Computed values

Within DFT-r2SCAN, a neutral Zn vacancy in Mg4Zn3O7 (space group R3) (28-atom cell) is found to have a mean radial displacement of the defect's first coordination shell (positive outward) of 0.134 angstrom and a largest host-atom relaxation distance of 0.183 angstrom.
A neutral Ca_{Pt} center (site 2 of 3) in tetragonal Ca2MnPt4Ga3 (space group P-4m2, no. 115) (30-atom cell) was studied in DFT-r2SCAN, where its mean radial displacement of the defect's first coordination shell (positive outward) equals 0.239 angstrom and its largest host-atom relaxation distance equals 0.241 angstrom.
A neutral V_{C} center (site 3 of 3) in rhombohedral Ti3Ta2Al2C3 (space group R3m, no. 160) (40-atom cell) was studied in DFT-r2SCAN, where its mean radial displacement of the defect's first coordination shell (positive outward) equals 0.045 angstrom and its largest host-atom relaxation distance equals 0.071 angstrom.
Within DFT-r2SCAN, a neutral V_{As} center (next to 4 Al) in monoclinic GaAl3As2P2 (space group Pm, no. 6) (32-atom cell) is found to have a mean radial displacement of the defect's first coordination shell (positive outward) of -0.228 angstrom and a largest host-atom relaxation distance of 0.456 angstrom.
Within DFT-r2SCAN, a neutral V_{Cl} center in tetragonal Rb2ZrClBr5 (space group I4mm, no. 107) (36-atom cell) is found to have a mean radial displacement of the defect's first coordination shell (positive outward) of 0.313 angstrom and a largest host-atom relaxation distance of 0.313 angstrom.
Within DFT-r2SCAN, a neutral V_{Rh} center in tetragonal RhPd2Cu9 (space group P4/mmm, no. 123) (48-atom cell) is found to have a mean radial displacement of the defect's first coordination shell (positive outward) of -0.048 angstrom and a largest host-atom relaxation distance of 0.060 angstrom.
A neutral As-on-Ga antisite (site 2 of 3) in In3Ga3N4As2 (space group P3m1) (36-atom cell) was studied in DFT-r2SCAN, where its mean radial displacement of the defect's first coordination shell (positive outward) equals 0.257 angstrom and its largest host-atom relaxation distance equals 0.265 angstrom.
Within DFT-r2SCAN, a neutral As_{Mg} center in monoclinic Mg2Pd3As2 (space group C2/m, no. 12) (28-atom cell) is found to have a mean radial displacement of the defect's first coordination shell (positive outward) of 0.038 angstrom and a largest host-atom relaxation distance of 0.169 angstrom.